Within DFT-r2SCAN, PdRh$_2$ScB in P4/mmm, #123 is found to have an interband ε2 (3 eV) of 16 and an interband ε2 (5 eV) of 7.5. SnIn$_2$La$_2$ in C2/m, #12 was studied in DFT-r2SCAN, where its colour CIELAB (L*) equals 76, its colour CIELAB (a*) equals -1, its colour CIELAB (b*) equals 1 and its colour CIELAB (C*) equals 2. SbOF in P2$_1$/c, #14 was studied in r²SCAN+rVV10, where its field gradient Vzz (Sb) equals -37.7 ×10²¹ V/m², its field gradient's asymmetry (Sb) equals 0.12, its quadrupole coupling size (Sb) equals 495 MHz, its highest NQR line (Sb) equals 148 MHz, its field gradient Vzz (O) equals -9.66 ×10²¹ V/m² and its field gradient's asymmetry (O) equals 0.63. Np2H4S in R-3m was studied in DFT-r2SCAN, where its mean Bader basin volume (Np) equals 19.3 Å³, its mean Bader basin volume (H) equals 7.1 Å³ and its mean Bader basin volume (S) equals 23.2 Å³. Cu$_4$LaSr$_3$O$_8$ in Pmc2$_1$, #26 was studied in r²SCAN+U, where its field gradient Vzz (La) equals 15.1 ×10²¹ V/m², its field gradient's asymmetry (La) equals 0.38, its quadrupole coupling size (La) equals 75.3 MHz and its highest NQR line (La) equals 15.9 MHz. EuRb$_2$Br$_4$ in Pbam, #55 was studied in r²SCAN+rVV10, where its calculated band gap equals 1.01 eV. Within DFT-r2SCAN, IrRhBa$_2$O$_6$ in C2/m, #12 is found to have a density of 7.98 g/cm³. Within r²SCAN+U, MoLaBa$_2$O$_6$ in C2/m, #12 is found to have an electron density of states mass of 2.1 m_e, an effective density of conduction states at 300 K of 7.4e+19 per cm³, a distance to the next conduction band of its spin of 0.20 eV, a hole mass of 6.9 m_e, a hole density of states mass of 13 m_e and an effective density of valence states at 300 K of 1.2e+21 per cm³.